First-principles data

wurtzite InAs (space group P63mc), on the lattice of InP; r²SCAN; nearest-neighbor distance averaged over all atoms 2.555 angstrom; mean As-site bond distance (CN = 4) 2.556 angstrom
V₂S₃Se, sheet; PBEsol; nearest-neighbor distance averaged over all atoms 2.342 angstrom; distance between the outermost atomic planes 3.094 angstrom; lattice parameter a 3.156 angstrom; unit-cell edge length b 5.469 angstrom; mean V-site bond distance (CN = 6) 2.360 angstrom